Calculated properties

[RPBE-D3//r2SCAN+rVV10] GaEt3 adsorbed on dried amorphous SiO2, with strained, exposed Si and 1.4 free OH per nm², non-dissociative adsorption, θ = 0.69 nm⁻² (remark: the same calculation in r2SCAN+rVV10 missed its lab check; one small patch, and a learned potential made the glass; the surface is metastable, as it has a lower form; at best metastable, as a reacted form is lower in r2SCAN+rVV10): binding energy to the surface (negative if bound) = -0.81 eV
[vdW-DF2] OH on O-terminated TiN(111), with 1 ML O in the next-layer N sites and 1/3 of the O atoms capped by H, non-dissociative adsorption, θ = 1.08 nm⁻² (remark: not checked against measurements; an idealized termination; at best metastable, as a reacted form is lower in r2SCAN+rVV10; a bond of the surface opens): binding energy to the surface (negative if bound) = -3.63 eV
[r2SCAN+rVV10] Mo(CO)6 adsorbed on hydroxylated bixbyite Y2O3(111), with 3.1 bridging OH per nm², coverage 0.52 per nm², intact (remark: not checked against measurements; a bond of the surface opens): binding energy to the surface (negative if bound) = -1.60 eV
[RPA@PBEsol//r2SCAN+rVV10] H2O adsorbed on hydroxylated α-Al2O3(0001), with 15.3 bridging OH per nm², coverage 0.73 per nm², intact (remark: not checked against measurements): binding energy to the surface (negative if bound) = -0.49 eV